First-principles data

formula, symmetry, method, remark, formation energy [eV/atom]
LuScN2, #160, r2SCAN+D3(BJ), doubtful: it includes the strain energy of another functional's geometry, -2.2
Co4HfV3, #229, r2SCAN-L, -, -0.2
Ir5GaAl4, #123, r2SCAN, -, -0.9
RuPtP, #216, r2SCAN, -, -0.5
In3AlP2Sb2, #6, HSE06, -, -0.3
AgAuAl2O4, P-6m2, PBEsol, -, -2.0
AuInTe2, #160, PBEsol+D3(BJ), -, 0.0
FrRb2Ag3As2, #166, PBEsol, -, -0.3
HfSe2, #14, r2SCAN+D3(BJ)-ATM, -, -1.4
Y4Te3SeF4, #8, PBEsol, -, -2.6
W2Se3Te, #187, r2SCAN+D3(BJ), -, -0.5
Li2CN2, #139, LDA, -, -0.8